Relaxed structures from a DFT study of these cases:
- bis(acetylacetonato)dioxomolybdenum adsorbed on a full inhibitor layer of acetic acid (bound by AcOH + OH* → C2H3O2* + H2O; 5.4 per nm²) on amorphous Al2O3 with 7.2 OH per nm²
- the reaction O-H* + MoO2(acac)2 → O-MoO2(acac)* + Hacac (MoO2(acac)2 = bis(acetylacetonato)dioxomolybdenum) at a full inhibitor layer of acetic acid (bound by AcOH + OH* → C2H3O2* + H2O; 5.4 per nm²) on amorphous Al2O3 with 7.2 OH per nm²
- the reaction [C2H3O2]* + MoO2(acac)2 → acac* + [C2H3O2]MoO2(acac)* (MoO2(acac)2 = bis(acetylacetonato)dioxomolybdenum) at a full inhibitor layer of acetic acid (bound by AcOH + OH* → C2H3O2* + H2O; 5.4 per nm²) on amorphous Al2O3 with 7.2 OH per nm²
- bis(acetylacetonato)dioxomolybdenum adsorbed on a full inhibitor layer of acetic acid (bound by AcOH + OH* → C2H3O2* + H2O; 5.4 per nm²), less one molecule per cell, on amorphous Al2O3 with 7.2 OH per nm²
- the reaction [C2H3O2]* + MoO2(acac)2 → acac* + [C2H3O2]MoO2(acac)* (MoO2(acac)2 = bis(acetylacetonato)dioxomolybdenum) at a full inhibitor layer of acetic acid (bound by AcOH + OH* → C2H3O2* + H2O; 5.4 per nm²), less one molecule per cell, on amorphous Al2O3 with 7.2 OH per nm²
- the reaction O-H* + MoO2(acac)2 → O-MoO2(acac)* + Hacac (MoO2(acac)2 = bis(acetylacetonato)dioxomolybdenum) at a full inhibitor layer of acetic acid (bound by AcOH + OH* → C2H3O2* + H2O; 5.4 per nm²), less one molecule per cell, on amorphous Al2O3 with 7.2 OH per nm²

They can include metastable forms and reference structures, such as a clean host or a free molecule. Learned potentials proposed many of the starting structures, and made any amorphous part.

A slab (Al36C20H38MoO72), relaxed in r2SCAN+rVV10 with the first 52 atoms held:
167
Lattice="10.3634 0 0 -0.0736 10.699 0 0 0 30" pbc="T T F"
H 0.559 4.656 6
H 9.607 0.713 6.199
H 5.632 10.403 6.731
O 0.467 5.129 6.829
O 9.748 10.666 6.761
H 9.216 6.821 7.071
O 5.081 10.394 7.52
H 5.85 3.325 7.611
H 1.074 0.032 7.696
O 8.667 6.339 7.703
O 9.895 2.857 7.856
O 7.309 9.059 7.923
O 7.394 1.112 8.008
O 5.21 2.731 8.013
O 2.407 3.369 8.13
Al 9.449 4.684 8.081
Al 1.776 5.05 8.104
O 2.843 6.349 8.106
Al 8.641 10.293 8.097
O 1.708 0.529 8.281
Al 1.059 2.227 8.485
Al 5.694 1.061 8.626
O 7.882 4.029 8.639
O 9.609 8.793 8.656
Al 8.473 2.212 8.85
Al 5.698 9.097 8.78
Al 8.071 7.672 8.858
O 3.776 9.044 9.201
Al 3.864 3.176 9.336
O 0.419 4.942 9.326
O 9.387 0.712 9.424
Al 3.141 7.388 9.432
O 4.031 1.361 9.509
O 6.329 7.542 9.528
Al 2.936 10.63 9.5
O 5.972 10.427 9.972
Al 6.879 4.149 10.114
O 0.801 2.328 10.245
O 5.134 4.168 10.174
Al 10.305 8.272 10.16
O 1.593 7.613 10.329
O 9.011 7.104 10.36
O 7.605 2.534 10.503
O 2.728 4.054 10.619
Al 0.226 0.58 10.739
O 4.096 6.629 10.674
Al 0.954 4.024 10.781
O 1.936 10.629 10.955
O 7.274 5.504 11.122
Al 5.875 6.843 11.183
O 9.971 9.604 11.252
Al 4.009 4.947 11.604
Al 5.898 10.17 11.634
Al 8.891 5.899 11.672
O 10.033 4.5 11.922
Al 8.079 1.857 12.105
Al 1.983 7.287 12.102
O 6.376 8.49 12.121
O 9.766 1.266 12.301
O 4.42 10.606 12.503
O 6.854 0.668 12.567
O 2.439 5.653 12.581
O 5.282 5.948 12.618
O 0.307 7.482 12.736
Al 2.576 10.404 12.66
O 4.541 3.638 12.804
Al 10.055 9.143 12.917
O 2.894 8.538 12.998
O 2.356 1.443 13.222
O 7.724 3.199 13.217
O 8.557 5.91 13.412
O 0.909 10.179 13.569
Al 3.525 2.587 13.772
Al 6.076 3.461 13.78
Al 9.478 4.29 13.792
Al 6.923 8.544 13.837
Al 0.504 1.18 13.871
O 8.698 8.592 13.913
Al 5.454 0.381 14
Al 2.107 5.414 14.337
Al 5.103 6.118 14.31
O 0.186 2.877 14.37
Al 9.67 6.958 14.396
O 5.13 2.035 14.505
O 0.387 5.509 14.547
O 5.515 7.792 14.65
Al 3.657 8.314 14.64
H 1.551 3.327 14.7
O 2.518 3.715 14.719
O 6.685 10.081 14.716
O 3.452 6.448 14.855
O 4.053 10.127 14.95
O 6.098 4.823 15.002
O 9.341 0.882 15.234
H 3.324 10.591 15.399
O 8.698 3.999 15.508
O 0.382 8.006 15.502
O 1.736 0.966 15.699
O 8.306 6.755 15.773
Al 7.958 10.597 15.785
Al 9.579 2.533 15.959
Al 7.551 5.165 16.023
O 2.47 8.569 16.012
C 1.256 8.39 16.309
H 8.296 7.481 16.419
O 6.961 0.939 16.819
C 1.628 1.571 16.791
O 1.835 5.617 17.042
O 8.218 9.261 16.977
O 0.666 2.367 17.065
H 5.556 8.765 17.277
H 3.66 1.377 17.401
O 8.472 2.403 17.522
C 7.39 1.789 17.668
O 6.992 5.107 17.717
C 0.861 8.73 17.704
H 4.071 9.547 17.722
H 0.369 9.705 17.693
C 2.665 1.324 17.845
O 3.92 4.098 17.838
O 3.944 6.928 18.076
H 0.162 7.98 18.062
C 4.94 9.035 18.139
H 2.516 0.31 18.225
C 8.307 9.446 18.284
Mo 2.832 5.282 18.374
O 9.107 5.278 18.423
H 1.727 8.76 18.358
H 5.847 2.902 18.567
H 2.582 2.035 18.66
C 7.918 5.136 18.654
H 7.166 7.66 18.668
C 6.515 2.077 18.837
C 4.486 7.804 18.846
H 5.492 9.707 18.792
O 8.657 10.495 18.797
H 5.903 1.209 19.071
H 8.848 7.575 19.138
C 7.979 8.236 19.106
O 1.693 3.989 19.378
H 9.874 2.528 19.623
H 7.115 2.369 19.694
O 1.715 6.64 19.681
H 6.357 4.694 20.088
C 7.389 5.032 20.065
H 7.728 8.538 20.121
C 4.658 7.635 20.213
C 0.816 4.022 20.319
O 3.933 5.394 20.307
C 0.102 2.731 20.523
H 7.451 6.022 20.524
H 0.82 1.913 20.611
H 8.032 4.368 20.641
C 0.981 6.428 20.686
H 0.18 8.401 20.791
H 5.108 8.444 20.771
C 4.412 6.416 20.87
C 0.531 5.154 21.064
H 9.819 2.753 21.398
C 0.574 7.642 21.469
H 10.189 5.07 21.879
H 1.466 8.07 21.936
H 10.203 7.416 22.24
C 4.762 6.27 22.323
H 5.462 5.44 22.44
H 5.193 7.176 22.746
H 3.858 6.001 22.875

A slab (Al36C20H38MoO72), relaxed in r2SCAN+rVV10 with the first 52 atoms held:
167
Lattice="10.3634 0 0 -0.0736 10.699 0 0 0 30" pbc="T T F"
H 0.559 4.656 6
H 9.607 0.713 6.199
H 5.632 10.403 6.731
O 0.467 5.129 6.829
O 9.748 10.666 6.761
H 9.216 6.821 7.071
O 5.081 10.394 7.52
H 5.85 3.325 7.611
H 1.074 0.032 7.696
O 8.667 6.339 7.703
O 9.895 2.857 7.856
O 7.309 9.059 7.923
O 7.394 1.112 8.008
O 5.21 2.731 8.013
O 2.407 3.369 8.13
Al 9.449 4.684 8.081
Al 1.776 5.05 8.104
O 2.843 6.349 8.106
Al 8.641 10.293 8.097
O 1.708 0.529 8.281
Al 1.059 2.227 8.485
Al 5.694 1.061 8.626
O 7.882 4.029 8.639
O 9.609 8.793 8.656
Al 8.473 2.212 8.85
Al 5.698 9.097 8.78
Al 8.071 7.672 8.858
O 3.776 9.044 9.201
Al 3.864 3.176 9.336
O 0.419 4.942 9.326
O 9.387 0.712 9.424
Al 3.141 7.388 9.432
O 4.031 1.361 9.509
O 6.329 7.542 9.528
Al 2.936 10.63 9.5
O 5.972 10.427 9.972
Al 6.879 4.149 10.114
O 0.801 2.328 10.245
O 5.134 4.168 10.174
Al 10.305 8.272 10.16
O 1.593 7.613 10.329
O 9.011 7.104 10.36
O 7.605 2.534 10.503
O 2.728 4.054 10.619
Al 0.226 0.58 10.739
O 4.096 6.629 10.674
Al 0.954 4.024 10.781
O 1.936 10.629 10.955
O 7.274 5.504 11.122
Al 5.875 6.843 11.183
O 9.971 9.604 11.252
Al 4.009 4.947 11.604
Al 5.887 10.168 11.629
Al 8.892 5.906 11.694
O 10.042 4.504 11.934
Al 8.067 1.85 12.089
Al 1.976 7.298 12.095
O 6.382 8.504 12.12
O 9.752 1.265 12.281
O 2.427 5.656 12.538
O 4.402 10.604 12.489
O 6.839 0.673 12.553
O 5.263 5.951 12.64
O 4.538 3.593 12.739
Al 2.563 10.388 12.67
O 0.305 7.466 12.752
Al 10.036 9.118 12.922
O 2.874 8.538 13.006
O 2.322 1.431 13.215
O 7.741 3.182 13.21
O 8.579 5.883 13.449
O 0.881 10.174 13.58
Al 3.515 2.571 13.728
Al 6.067 3.431 13.71
Al 0.47 1.18 13.797
Al 9.483 4.275 13.805
Al 6.906 8.593 13.85
O 8.675 8.556 13.912
Al 5.41 0.377 13.993
O 0.236 2.877 14.334
Al 2.124 5.417 14.265
Al 5.123 6.131 14.363
O 5.104 2.032 14.481
Al 9.661 6.95 14.465
H 1.563 3.334 14.632
O 0.423 5.507 14.612
O 5.487 7.837 14.609
O 2.537 3.728 14.67
Al 3.636 8.31 14.659
O 6.678 10.151 14.73
O 6.115 4.76 14.909
O 3.437 6.437 14.853
O 4.014 10.132 14.926
O 9.421 0.897 15.237
O 8.734 3.932 15.546
H 3.356 10.603 15.473
O 0.326 8.026 15.582
Al 7.998 0.058 15.781
O 1.97 1.037 15.83
O 8.374 6.639 15.855
Al 9.73 2.532 15.971
Al 7.515 5.08 15.982
O 2.439 8.559 16.022
C 1.208 8.543 16.311
H 8.446 7.131 16.698
O 7.054 1.293 16.764
C 1.924 1.863 16.761
O 0.889 2.589 16.996
O 5.479 6.338 17.034
O 8.187 9.527 17.004
H 4.02 2.063 17.073
H 0.784 5.784 17.233
H 0.369 10.183 17.281
H 5.409 8.629 17.509
O 8.818 2.304 17.643
C 0.807 9.225 17.574
C 7.63 1.911 17.727
C 3.106 2.032 17.671
O 6.966 4.824 17.671
C 7.465 8.816 17.836
C 5.935 5.603 17.911
H 5.867 10.289 17.916
H 0.035 8.664 18.096
C 6.06 9.243 18.141
H 10.185 4.633 18.171
C 0.266 5.625 18.184
H 1.673 9.385 18.209
H 3.173 1.157 18.327
H 3.01 2.931 18.278
H 9.849 6.386 18.26
O 7.925 7.778 18.309
H 5.859 2.444 18.766
C 6.869 2.105 18.993
H 4.377 4.997 19.201
H 5.801 9.004 19.172
C 5.329 5.531 19.276
C 1.204 5.796 19.329
H 0.717 0.832 19.428
H 6.782 1.136 19.494
H 7.375 2.817 19.638
H 5.093 6.536 19.627
O 1.649 6.958 19.554
H 1.215 3.703 19.802
H 5.978 5.018 19.982
C 1.57 4.678 20.108
H 9.461 0.878 20.159
C 0.141 0.623 20.331
H 8.064 6.657 20.598
O 3.877 8.295 20.637
C 0.236 9.894 20.74
O 1.472 9.51 20.813
H 8.522 9.502 20.837
C 9.51 9.095 21.003
H 0.534 1.267 21.123
C 2.403 4.771 21.207
H 2.65 2.637 21.37
Mo 2.427 7.837 21.402
C 9.612 7.768 21.481
C 8.366 6.952 21.609
O 2.815 5.88 21.723
O 0.345 7.23 21.785
C 2.898 3.548 21.91
H 3.979 3.619 22.041
H 7.543 7.533 22.024
H 8.553 6.066 22.213
H 2.462 3.506 22.912
O 2.634 8.218 23.034

A slab (Al36C20H38MoO72), relaxed in r2SCAN+rVV10 with the first 52 atoms held:
167
Lattice="10.3634 0 0 -0.0736 10.699 0 0 0 30" pbc="T T F"
H 0.559 4.656 6
H 9.607 0.713 6.199
H 5.632 10.403 6.731
O 0.467 5.129 6.829
O 9.748 10.666 6.761
H 9.216 6.821 7.071
O 5.081 10.394 7.52
H 5.85 3.325 7.611
H 1.074 0.032 7.696
O 8.667 6.339 7.703
O 9.895 2.857 7.856
O 7.309 9.059 7.923
O 7.394 1.112 8.008
O 5.21 2.731 8.013
O 2.407 3.369 8.13
Al 9.449 4.684 8.081
Al 1.776 5.05 8.104
O 2.843 6.349 8.106
Al 8.641 10.293 8.097
O 1.708 0.529 8.281
Al 1.059 2.227 8.485
Al 5.694 1.061 8.626
O 7.882 4.029 8.639
O 9.609 8.793 8.656
Al 8.473 2.212 8.85
Al 5.698 9.097 8.78
Al 8.071 7.672 8.858
O 3.776 9.044 9.201
Al 3.864 3.176 9.336
O 0.419 4.942 9.326
O 9.387 0.712 9.424
Al 3.141 7.388 9.432
O 4.031 1.361 9.509
O 6.329 7.542 9.528
Al 2.936 10.63 9.5
O 5.972 10.427 9.972
Al 6.879 4.149 10.114
O 0.801 2.328 10.245
O 5.134 4.168 10.174
Al 10.305 8.272 10.16
O 1.593 7.613 10.329
O 9.011 7.104 10.36
O 7.605 2.534 10.503
O 2.728 4.054 10.619
Al 0.226 0.58 10.739
O 4.096 6.629 10.674
Al 0.954 4.024 10.781
O 1.936 10.629 10.955
O 7.274 5.504 11.122
Al 5.875 6.843 11.183
O 9.971 9.604 11.252
Al 4.009 4.947 11.604
Al 5.893 10.168 11.633
Al 8.89 5.908 11.69
O 10.04 4.508 11.931
Al 8.073 1.855 12.102
Al 1.978 7.29 12.103
O 6.377 8.491 12.123
O 9.761 1.268 12.29
O 4.41 10.594 12.502
O 6.844 0.671 12.562
O 2.442 5.656 12.573
O 5.276 5.941 12.614
O 0.3 7.466 12.736
Al 2.568 10.394 12.663
O 4.534 3.627 12.787
Al 10.045 9.128 12.918
O 2.88 8.529 13.023
O 2.344 1.437 13.211
O 7.724 3.196 13.216
O 8.564 5.896 13.442
O 0.899 10.172 13.562
Al 0.492 1.172 13.845
Al 3.515 2.58 13.756
Al 6.066 3.446 13.757
Al 9.491 4.282 13.8
Al 6.916 8.559 13.846
O 8.69 8.571 13.913
Al 5.431 0.375 14.002
Al 2.115 5.409 14.313
Al 5.089 6.119 14.303
O 0.211 2.875 14.354
Al 9.679 6.958 14.436
O 5.113 2.032 14.492
O 0.404 5.5 14.582
O 5.502 7.791 14.632
H 1.549 3.326 14.677
O 2.524 3.715 14.711
Al 3.63 8.313 14.681
O 6.674 10.1 14.719
O 3.443 6.436 14.879
O 6.094 4.813 14.971
O 4.034 10.126 14.956
O 9.365 0.885 15.195
H 3.309 10.597 15.411
O 8.708 3.947 15.53
O 0.421 8.002 15.509
O 1.799 0.963 15.705
O 8.384 6.704 15.821
Al 7.944 10.663 15.774
Al 9.637 2.506 15.958
Al 7.553 5.133 15.967
O 2.483 8.563 16.098
C 1.251 8.406 16.358
O 6.958 1.117 16.745
H 8.621 7.01 16.719
C 1.738 1.644 16.753
H 6.356 7.871 16.861
O 0.751 2.416 17.024
O 8.261 9.538 17.08
H 5.446 9.276 17.349
H 3.55 0.789 17.504
O 1.851 5.925 17.538
O 8.619 2.32 17.578
O 6.979 5.12 17.647
H 0.278 9.759 17.643
C 2.861 1.599 17.737
C 7.452 1.856 17.661
H 3.395 2.552 17.691
C 6.181 8.542 17.696
C 0.788 8.795 17.721
H 0.056 8.083 18.097
C 7.433 9.279 18.085
H 1.631 8.867 18.401
H 5.892 2.965 18.539
O 8.472 6.542 18.523
H 5.759 8.002 18.538
O 3.927 4.586 18.616
C 7.482 5.823 18.633
H 2.475 1.507 18.753
C 6.595 2.179 18.833
Mo 2.564 5.521 19.021
H 6.031 1.297 19.131
O 7.653 9.642 19.226
H 3.669 9.762 19.24
O 3.464 7.292 19.366
H 10.094 1.99 19.484
O 1.436 3.971 19.55
H 7.203 2.547 19.656
H 5.725 5.351 19.778
C 6.744 5.698 19.936
O 1.017 6.577 20.125
H 5.184 9.49 20.106
C 4.093 9.414 20.181
C 0.433 3.787 20.344
C 3.703 7.99 20.427
C 0.019 2.359 20.471
H 6.762 6.655 20.458
H 7.268 4.969 20.559
H 9.138 7.837 20.732
H 0.869 1.761 20.81
C 0.064 6.166 20.841
C 10.136 4.797 21.017
H 3.768 10.051 21.003
H 9.553 2.236 21.163
O 3.16 5.264 21.168
C 9.596 7.216 21.507
H 9.32 4.521 21.669
C 3.668 7.494 21.718
C 3.459 6.134 22.023
H 8.819 6.792 22.139
H 10.248 7.86 22.102
H 3.905 8.176 22.523
C 3.616 5.657 23.439
H 4.395 4.893 23.468
H 2.688 5.178 23.756
H 3.87 6.46 24.128

A slab (Al36C10H24O66), relaxed in r2SCAN+rVV10 with the first 52 atoms held:
136
Lattice="10.3634 0 0 -0.0736 10.699 0 0 0 27.5" pbc="T T F"
H 0.559 4.656 6
H 9.607 0.713 6.199
H 5.632 10.403 6.731
O 0.467 5.129 6.829
O 9.748 10.666 6.761
H 9.216 6.821 7.071
O 5.081 10.394 7.52
H 5.85 3.325 7.611
H 1.074 0.032 7.696
O 8.667 6.339 7.703
O 9.895 2.857 7.856
O 7.309 9.059 7.923
O 7.394 1.112 8.008
O 5.21 2.731 8.013
O 2.407 3.369 8.13
Al 9.449 4.684 8.081
Al 1.776 5.05 8.104
O 2.843 6.349 8.106
Al 8.641 10.293 8.097
O 1.708 0.529 8.281
Al 1.059 2.227 8.485
Al 5.694 1.061 8.626
O 7.882 4.029 8.639
O 9.609 8.793 8.656
Al 8.473 2.212 8.85
Al 5.698 9.097 8.78
Al 8.071 7.672 8.858
O 3.776 9.044 9.201
Al 3.864 3.176 9.336
O 0.419 4.942 9.326
O 9.387 0.712 9.424
Al 3.141 7.388 9.432
O 4.031 1.361 9.509
O 6.329 7.542 9.528
Al 2.936 10.63 9.5
O 5.972 10.427 9.972
Al 6.879 4.149 10.114
O 0.801 2.328 10.245
O 5.134 4.168 10.174
Al 10.305 8.272 10.16
O 1.593 7.613 10.329
O 9.011 7.104 10.36
O 7.605 2.534 10.503
O 2.728 4.054 10.619
Al 0.226 0.58 10.739
O 4.096 6.629 10.674
Al 0.954 4.024 10.781
O 1.936 10.629 10.955
O 7.274 5.504 11.122
Al 5.875 6.843 11.183
O 9.971 9.604 11.252
Al 4.009 4.947 11.604
Al 5.891 10.172 11.639
Al 8.894 5.905 11.675
O 10.04 4.509 11.927
Al 8.073 1.853 12.104
Al 1.974 7.305 12.102
O 6.373 8.49 12.129
O 9.76 1.27 12.287
O 2.432 5.66 12.543
O 4.415 10.593 12.526
O 6.85 0.665 12.575
O 5.271 5.946 12.617
O 0.295 7.474 12.733
Al 2.563 10.403 12.673
O 4.532 3.628 12.797
Al 10.046 9.136 12.921
O 2.875 8.534 13.035
O 2.348 1.439 13.227
O 7.723 3.204 13.208
O 8.566 5.907 13.419
O 0.893 10.187 13.559
Al 3.522 2.574 13.771
Al 6.071 3.456 13.763
Al 9.464 4.288 13.789
Al 0.477 1.182 13.863
Al 6.904 8.55 13.852
O 8.688 8.585 13.93
Al 5.444 0.367 14.029
O 0.191 2.894 14.343
Al 2.105 5.392 14.261
Al 5.079 6.119 14.307
Al 9.658 6.954 14.421
O 5.13 2.033 14.51
O 0.406 5.515 14.589
H 1.533 3.323 14.675
O 2.511 3.713 14.705
O 5.485 7.792 14.651
Al 3.634 8.326 14.692
O 6.687 10.084 14.746
O 3.418 6.421 14.867
O 6.083 4.819 14.971
O 4.02 10.13 14.98
O 9.328 0.914 15.171
O 0.453 8.007 15.448
H 3.298 10.596 15.443
O 8.692 4.008 15.505
O 1.74 0.98 15.736
O 8.32 6.726 15.807
Al 8.027 10.551 15.778
Al 9.586 2.541 15.944
Al 7.518 5.151 16.021
O 2.496 8.47 16.14
C 1.333 8.004 16.343
H 8.272 7.477 16.43
C 1.63 1.636 16.798
O 8.381 9.189 16.904
O 7.098 0.803 16.974
O 0.688 2.474 17.014
O 8.516 2.426 17.507
H 3.483 0.877 17.588
O 6.762 5.092 17.629
C 7.503 1.736 17.743
H 0.107 6.897 17.72
C 1.046 7.446 17.698
C 2.622 1.461 17.906
H 1.867 6.788 17.985
C 8.923 9.539 18.07
O 9.666 10.497 18.176
H 2.933 2.44 18.272
H 1.024 8.268 18.418
O 8.713 5.468 18.646
H 2.113 0.95 18.727
H 5.838 2.634 18.654
C 7.503 5.319 18.695
C 6.687 2.018 18.96
H 8.739 7.641 19.057
C 8.498 8.691 19.23
H 7.411 8.761 19.327
H 6.298 1.092 19.378
H 7.274 2.566 19.693
H 5.835 4.814 19.97
C 6.726 5.438 19.979
H 6.398 6.477 20.074
H 8.975 9.038 20.143
H 7.364 5.205 20.828

A slab (Al36C20H38MoO72), relaxed in r2SCAN+rVV10 with the first 52 atoms held:
167
Lattice="10.3634 0 0 -0.0736 10.699 0 0 0 30" pbc="T T F"
H 0.559 4.656 6
H 9.607 0.713 6.199
H 5.632 10.403 6.731
O 0.467 5.129 6.829
O 9.748 10.666 6.761
H 9.216 6.821 7.071
O 5.081 10.394 7.52
H 5.85 3.325 7.611
H 1.074 0.032 7.696
O 8.667 6.339 7.703
O 9.895 2.857 7.856
O 7.309 9.059 7.923
O 7.394 1.112 8.008
O 5.21 2.731 8.013
O 2.407 3.369 8.13
Al 9.449 4.684 8.081
Al 1.776 5.05 8.104
O 2.843 6.349 8.106
Al 8.641 10.293 8.097
O 1.708 0.529 8.281
Al 1.059 2.227 8.485
Al 5.694 1.061 8.626
O 7.882 4.029 8.639
O 9.609 8.793 8.656
Al 8.473 2.212 8.85
Al 5.698 9.097 8.78
Al 8.071 7.672 8.858
O 3.776 9.044 9.201
Al 3.864 3.176 9.336
O 0.419 4.942 9.326
O 9.387 0.712 9.424
Al 3.141 7.388 9.432
O 4.031 1.361 9.509
O 6.329 7.542 9.528
Al 2.936 10.63 9.5
O 5.972 10.427 9.972
Al 6.879 4.149 10.114
O 0.801 2.328 10.245
O 5.134 4.168 10.174
Al 10.305 8.272 10.16
O 1.593 7.613 10.329
O 9.011 7.104 10.36
O 7.605 2.534 10.503
O 2.728 4.054 10.619
Al 0.226 0.58 10.739
O 4.096 6.629 10.674
Al 0.954 4.024 10.781
O 1.936 10.629 10.955
O 7.274 5.504 11.122
Al 5.875 6.843 11.183
O 9.971 9.604 11.252
Al 4.009 4.947 11.604
Al 8.89 5.902 11.66
Al 5.889 10.176 11.65
O 10.025 4.513 11.884
Al 8.059 1.85 12.092
Al 2.006 7.256 12.119
O 9.738 1.254 12.244
O 6.39 8.511 12.163
O 6.895 0.618 12.589
O 5.284 5.97 12.626
O 4.44 10.6 12.6
O 2.483 5.638 12.652
O 0.314 7.466 12.698
Al 2.582 10.422 12.667
O 4.571 3.623 12.752
Al 10.095 9.134 12.911
O 2.891 8.561 13.006
O 2.367 1.453 13.239
O 7.734 3.21 13.178
O 8.562 5.896 13.401
O 0.919 10.218 13.547
Al 0.474 1.229 13.723
Al 3.591 2.56 13.748
Al 6.097 3.493 13.742
Al 9.507 4.269 13.732
Al 6.992 8.636 13.874
O 8.758 8.584 13.932
Al 5.524 0.364 14.101
O 0.198 2.887 14.196
Al 5.142 6.178 14.313
Al 9.709 6.923 14.345
O 5.213 2.048 14.448
Al 2.158 5.39 14.46
O 0.412 5.481 14.501
Al 3.674 8.387 14.631
O 5.622 7.83 14.717
O 2.845 3.757 14.818
O 6.843 10.175 14.846
O 3.492 6.557 14.862
O 6.133 4.86 14.979
O 4.168 10.09 15.105
O 9.609 0.897 15.27
O 0.621 7.957 15.29
H 2.242 3.387 15.516
O 8.734 3.948 15.489
O 8.495 6.704 15.802
Al 9.86 2.627 15.876
Al 8.201 10.641 15.879
O 2.243 1.017 15.963
Al 7.624 5.155 15.958
O 2.512 8.688 16.112
C 1.336 8.175 16.277
H 8.364 7.499 16.354
O 0.999 3.376 16.636
O 1.902 5.38 16.743
H 5.364 8.692 16.747
Mo 3.446 0.184 16.833
O 4.835 1.106 16.914
O 8.413 9.158 16.909
O 7.571 0.946 17.207
H 6.108 3.022 17.186
C 1.163 4.51 17.228
H 5.308 6.463 17.317
H 3.595 6.813 17.371
O 9.226 2.364 17.61
H 4.737 4.019 17.578
H 0.029 7.226 17.629
C 0.886 7.889 17.649
O 5.081 9.093 17.593
O 7.287 5.256 17.676
C 8.244 1.686 18.002
C 5.639 3.567 18.002
C 4.502 6.795 17.976
H 0.626 8.84 18.104
H 1.701 7.46 18.221
C 8.722 9.242 18.197
O 2.995 1.996 18.261
H 9.761 5.04 18.277
C 0.421 4.729 18.516
H 7.868 7.256 18.532
C 4.81 8.131 18.515
O 2.556 10.071 18.476
C 6.524 4.634 18.562
O 9.392 10.156 18.65
H 5.334 2.861 18.768
H 4.391 6.071 18.778
H 0.335 3.796 19.068
H 0.892 5.504 19.115
C 8.214 8.137 19.068
C 7.871 1.775 19.439
C 2.708 2.06 19.469
H 2.973 4.184 19.475
H 6.916 1.299 19.635
H 7.372 8.532 19.64
O 6.535 4.95 19.737
C 2.146 10.387 19.681
O 5.239 0.047 19.805
H 7.87 2.815 19.763
H 8.984 7.853 19.786
C 4.822 8.41 19.836
H 8.659 1.256 19.989
C 2.236 0.947 20.207
C 2.933 3.362 20.185
H 2.176 8.334 20.302
H 0.573 9.096 20.253
C 5.11 9.701 20.44
H 4.664 7.565 20.496
C 1.626 9.25 20.505
H 3.903 3.308 20.689
H 2.17 3.545 20.942
H 1.929 1.083 21.234
H 1.685 9.491 21.565
C 5.338 9.685 21.935
H 6.17 9.02 22.185
H 5.546 10.691 22.291
H 4.457 9.286 22.444
